DFT results

I-covered Si(100) at 1.7 I atoms/nm², starting from the clean p(2×2) buckled-dimer surface, cell area 1.18 nm²
functional: r2SCAN+rVV10
mean Bader charge (added I bonded to 1 Si): -0.55 e
mean I-Si bond length (added I bonded to 1 Si): 2.465 Å

amorphous gallium-zinc oxide (5:1 Ga:Zn), Ga atom (bonded to 4 O; 3.43 Å from the defect) at an O vacancy holding one H (charge -1; as H on metal; the missing O was bonded to 2 Ga and 1 Zn; nearest metals Ga at 1.6 Å, Ga at 1.6 Å, Zn at 2.3 Å, Ga at 2.9 Å and Ga at 3.1 Å)
functional: r2SCAN meta-GGA
remark: such values missed their lab check; a learned potential made the glass; metals trap two of the electrons; the sign means little, as η is near 1
quadrupole coupling C_Q of ⁷¹Ga: 11.5 MHz
field-gradient asymmetry η: 0.93